Tersoff (force field) run on wurtzite ZnO, ε_biax = +2.4% in the (0001) plane finished: energy relative to the unstrained cell = 9.359 meV/atom, mean in-plane stress, positive in tension = 5.282 GPa
LDA run on zinc-blende AlAs (space group F-43m), +4.5% [001] uniaxial strain finished: energy relative to the unstrained cell = 11.42 meV/atom, uniaxial stress, positive in tension = 3.816 GPa
rigid-ion Morse (force field) run on antifluorite Li2O, ε_biax = -1% in the (001) plane finished: energy relative to the unstrained cell = 0.887 meV/atom, mean in-plane stress, positive in tension = -1.732 GPa
GFN1-xTB (tight binding) run on cubic BAs (space group F-43m), +1.2% [111] uniaxial strain finished: energy relative to the unstrained cell = 2.002 meV/atom, uniaxial stress, positive in tension = 4.047 GPa
MACE-MPA-0+D3(BJ) (machine-learned potential) run on rock-salt CaSe (space group Fm-3m), +1.5% [001] uniaxial strain finished: energy relative to the unstrained cell = 1.969 meV/atom, uniaxial stress, positive in tension = 1.596 GPa
MS2 run on antifluorite Li2Se, ε_biax = -2% in the (111) plane finished: energy relative to the unstrained cell = 3.989 meV/atom, mean in-plane stress, positive in tension = -1.923 GPa
PET-OMat-S (machine-learned potential) run on wurtzite ZnS, -3% [0001] uniaxial strain, lateral dimensions fixed finished: energy relative to the unstrained cell = 8.295 meV/atom, uniaxial stress, positive in tension = -4.362 GPa
rigid-ion Morse (force field) run on rock-salt SrO (space group Fm-3m), ε_biax = -1% in the (001) plane finished: energy relative to the unstrained cell = 2.123 meV/atom, mean in-plane stress, positive in tension = -2.054 GPa
PET-MAD-S 1.6 (machine-learned potential) run on α-Zr2N2S, ε_biax = +1% in the (0001) plane finished: energy relative to the unstrained cell = 3.165 meV/atom, mean in-plane stress, positive in tension = 3.420 GPa
PET-OMAD-S (machine-learned potential) run on InBN2 (space group P-4m2), under biaxial strain of +1% in the (001) plane, other dimensions fixed finished: energy relative to the unstrained cell = 2.824 meV/atom, mean in-plane stress, positive in tension = 4.461 GPa
PET-OMAD-S (machine-learned potential) run on Ga2Y (space group P6/mmm), ε_biax = +3.6% in the (0001) plane finished: energy relative to the unstrained cell = 19.31 meV/atom, mean in-plane stress, positive in tension = 2.563 GPa
PBE+D3 run on K2Te (space group Fm-3m), ε_biax = -1% in the (001) plane finished: energy relative to the unstrained cell = 0.756 meV/atom, mean in-plane stress, positive in tension = -0.230 GPa